Computed values

With r²SCAN+rVV10, we obtain for a 5-atom Pd cluster on Si(111), with one CH3 on each top Si atom (lowest form found, unreacted with the surface) (remark: this method missed its lab check; may include a change of the surface itself; a much lower form may have been missed; rests on an intact structure that is metastable against reacting with the surface) a dissociation energy into adsorbed 3-atom and 2-atom clusters of 2.48 eV. Calculations on the H_i defect in 4H-silicon carbide (P63mc) (4H polytype, charge +1, Cs symmetry, local vibrational mode: the highest of 3, mainly a stretch of C-H) with DFT-r2SCAN (remark: the neighbours' giving way would lower it by roughly 1%) yield an anharmonic fundamental wavenumber without mode coupling of 2570 cm^-1, an anharmonic wavenumber of the first overtone of 4924 cm^-1, an anharmonic v = 0 → 1 transition wavenumber on deuteration (H → D) of 1932 cm^-1, an anharmonic H/D frequency ratio of 1.330 and a relative anharmonic correction to the harmonic frequency of -7.2 %. With ωB97X-D3(BJ), we obtain for the activated complex through which H2 oxidatively adds to Pt(CH3)2(CO) in the gas phase to yield PtH2(CH3)2(CO) (on the triplet potential energy surface, elementary step 1 of 2) a length of the H-H bond cleaved in the reaction of 0.77 angstrom, a breaking H–H bond order from Mayer analysis of 0.88, a bond distance d_Pt–H of the shorter bond created by the reaction of 2.29 angstrom, a bond order from Mayer analysis of the shorter Pt–H bond formed on going from reactants to products of 0.10, a bond distance d_Pt–H of the longer bond created by the reaction of 2.30 angstrom and a Mayer bond order of the longer Pt-H bond formed in the reaction of 0.10. Calculations on the Au_Mo defect in molybdenite (molybdenum disulfide) (P63/mmc) with r²SCAN+rVV10 (remark: this charge state isn't settled) yield a QTAIM charge of the Au atom with the defect in the -1 charge state of 0.31 e. Calculations on a C atom (bonded to H, O and 2 C) of gaseous isopropoxodimethylaluminium (AlMe2(OiPr)) (in the isolated-molecule limit) with r²SCAN ΔSCF on r²SCAN+rVV10 geometries (remark: its lab check passed, but lacked some of these elements) yield a C 1s binding energy (referenced to the vacuum level, calibrated to one measured line) of 291.90 eV, a carbon 1s core-electron binding energy shift (ΔCEBE) from C bonded to 4 H in gaseous CH4 of 1.06 eV, an initial-state term of ΔE_B(C 1s) relative to C attached to 4 H in CH4 gas of 1.93 eV and a C 1s final-state shift (screening part only) vs. C bonded to 4 H in CH4(g) of -0.87 eV. Calculations on the Ti_La defect in hexagonal lanthanum oxide (P-3m1) (minimum-energy configuration at every charge state) with DFT-HSE06 (remark: not checked against measurements) yield a lowest of the three principal elastic dipole components, charge +1, Fermi level pinned to the VBM (positive = lattice dilation) of -6.2 eV, a second-largest principal value of the elastic dipole tensor P_ij at q = +1 with the Fermi level at the valence band edge (positive sign for expansion) of -6.2 eV and an elastic dipole tensor, max. principal value (q = +1, E_F at VBM, > 0 for expansion) of 3.8 eV. With r²SCAN+rVV10, we obtain for the Nb_Sn defect in α-tin monoxide (P4/nmm) (remark: this charge state isn't settled) a nearest-neighbour Nb–O distance, charge state +1 of 1.97 angstrom and a displacement of Nb from the lattice site in charge state +1 of 0.36 angstrom. With r²SCAN+rVV10, we obtain for SiH(NMe2)3 adsorbed on Ge(100)-(2×1), with one H on each dimer atom (associative (non-dissociative) adsorption at 0.78 nm⁻²) a minimum non-bonding separation of adsorbate H from surface Ge of 2.96 angstrom. Calculations on an O atom (bonded to 2 Ga and 1 Zn; 3.10 Å from the defect) at interstitial H (charge +1; as a hydroxyl; nearest metals Zn at 2.4 Å, Zn at 2.4 Å, Ga at 2.7 Å, In at 2.9 Å and Zn at 3.4 Å) in amorphous InGaZnO4 of low density (4.75 g/cm³) with HSE06 on r²SCAN geometries (remark: such values missed their lab check; a learned potential made the glass) yield a ¹⁷O quadrupole coupling constant (C_Q) of 5.39 MHz. Calculations on gaseous VO2(OH) (name: hydroxodioxovanadium) with CCSD(T)//ωB97X-D3(BJ) (remark: not checked against measurements; a large triples correction) yield a vertical photodetachment energy of the anion of 2.43 eV. With DD-RSH-CAM, we obtain for the N_i defect in m-hafnium oxide (remark: a lower state may be missing; a further charge may be stable; this method missed its lab check) an upper limit of the stable charge-state range of 3 e. Calculations on the gas-phase ion-pair formation e⁻ + Mo(O)EtCl → MoEtCl⁺ + O⁻ + e⁻ with PBE0-D3(BJ)//ωB97X-D3(BJ) (remark: not checked against measurements; a ground state's spin is unsure) yield a thermochemical reaction threshold ΔE(0 K) of 12.26 eV.